Computed values

[DFT-PBEsol] LaTiNO2 (I2_12_12_1, no. 24): theoretical width of the largest electronic gap close to EF = 1.283 eV, theoretical energy separation between the highest filled and lowest empty states = 1.283 eV
[PBE+D3(BJ)] Li3SbTe4 (P-43m, no. 215), neutral Te on the Sb site (Te_Sb), 32 atoms per supercell: theoretical width of the largest electronic gap close to EF = 0.532 eV, theoretical energy separation between the highest filled and lowest empty states = 0.123 eV